First-principles data

[PBEsol, harmonic] delafossite CoPtO2, element: Pt: 1D u_rms (Pt, 298 K, PBEsol) = 0.053 Å